Simulation summary

2×1-reconstructed (100) face of silicon with one hydrogen atom chemisorbed on every dimer atom, gain peak (mostly the Si-H stretch of SiH bonded to three Si; the higher in wavenumber of 2 such) in the infrared difference spectrum (after less before, reacting groups only, field normal to the surface, 20 cm-1 line width) of the step Si-H* + Hf(MeCp)2Me(OMe) → Si-Hf(MeCp)2(OMe)* + CH4, 1.2 nm² cell by r2SCAN+rVV10 (remark: not checked against measurements; the product may have lower forms) -> IR intensity increase ΔI per cell, as one line of the same peak height 9.2 km/mol
Q³ α-cristobalite SiO₂(101) surface (4.9 SiOH nm⁻²), gain peak (mostly the antisymmetric C-H stretch of CH3 bonded to Si) in the infrared difference spectrum (after less before, reacting groups only, field normal to the surface, 20 cm-1 line width) of the step O-H* + SiMe3(NMe2) → O-SiMe3* + HNMe2, 1.6 nm² cell by r2SCAN+rVV10 (remark: not checked against measurements; the product may have lower forms) -> IR intensity increase ΔI per cell, as one line of the same peak height 16 km/mol